Calculated properties

Ti2MoN3 (P-3m1) by WC => density of electronic states g(E) within roughly 0.2 eV on either side of the Fermi level 0.513 states/eV per atom
CdHgSeTe (P3m1), -1.5% uniaxial strain along [0001] by PBE+D3(BJ) => energy difference ΔE with respect to the unstrained lattice 1.022 meV atom⁻¹, axial stress under uniaxial loading (tensile positive) -0.692 GPa